Crystal, Symmetry, Theory, Average distance d_avg from Ca to the 14 nearest atoms [Å], Average distance d_avg from Ba to the 14 nearest atoms [Å]
monoclinic ordered Ba0.75Ca0.25ZnSn, C2/m, PBEsol, 3.631, 3.729